{"formula": "BeIrTa", "sg": "Pnma", "xc": "r2SCAN", "E_f [eV/atom]": -0.63}
{"formula": "Ni2RhTiO6", "sg": "R3", "xc": "r2SCAN", "computed band gap E_g [eV]": 0.00}
{"formula": "strontium sulfate (SrSO4)", "sg": "Cmcm", "case": "start: r²SCAN", "xc": "G0W0 from r²SCAN", "smallest direct energy gap from single-shot GW with r²SCAN orbitals and eigenvalues [eV]": 9.73, "minimum direct gap minus fundamental gap from G0W0 on top of r2SCAN [eV]": 0.38}
{"formula": "V5Na3O12", "sg": "C2/c", "xc": "r2SCAN", "remark": "the magnetic order is undecided", "maximum atomic magnetic moment μ_max [Bohr magnetons]": 1.34, "μ_0M_s [T]": 0.17, "E(lowest non-FM order) − E(FM) [meV per magnetic atom]": 0.0}